{"formula": "(001)Si/Si4O5N2 structure", "case": "Si atom (bonded to 1 H at 1.53 Å, 1 O at 1.64 Å and 2 Si at 2.35 to 2.38 Å; 2.2 Å from the defect's centre; 1.0 Å into the Si from the interface) at a regular Si-Si bond with added F (charge 0; spin moment 1 μB; 0.9 Å into the Si from the interface) in a stack", "xc": "HSE06 ΔSCF", "remark": "atoms' shifts narrowly missed their lab check; one small model of the interface; the mean of any spin-split line; a bond of the stack has broken; the frozen core made Si's shifts 12% too large in test molecules", "Si 2p binding energy shift with respect to the same atom without the defect [eV]": -0.20}